Computed values

At the PET-OMAD-S (machine-learned potential) level, K2PbCl4 (space group C2/m, #12) shows a volume of 30.7 Å3/atom.
According to PBEsol, ordered ZnSe0.2Te0.8 (space group Cm, #8) (+2% uniaxial strain along [001]) has a volume of 27.1 Å3/atom.
At the EAM (force field) level, CuAl6 (space group I4/mmm) (-1.5% biaxial strain in the (001) plane) shows a volume of 14.8 Å3/atom.
According to SevenNet-l3i5 (machine-learned potential), Co4Ni3Ir (space group P2/m, #10) has a volume of 11.3 Å3/atom.
At the PBEsol level, CaPdGa (space group P21/c, #14) (+2% biaxial strain in the (100) plane) shows a volume of 20.5 Å3/atom.
According to r2SCAN+D3(BJ), C7H6N4O (space group P-1, #2) has a volume of 10.0 Å3/atom.
According to PBEsol, ordered SnS0.6Se0.4 (space group Immm, #71) has a volume of 24.7 Å3/atom.
At the r²SCAN level, Au5BiO5 (space group C2/m) shows a volume of 15.7 Å3/atom.
According to PET-MAD-S 1.6 (machine-learned potential), Ir4AgGa3 (space group P4/mmm, #123) has a volume of 14.3 Å3/atom.
According to PET-OMat-S (machine-learned potential), Sc4GaC2Pb (space group P-6m2, #187) has a volume of 18.3 Å3/atom.
At the SOGGA level, Ta5Sn (space group Cmmm, #65) shows a volume of 18.0 Å3/atom.
According to BLYP, Pb2LaTaO6 (space group R-3) has a volume of 16.5 Å3/atom.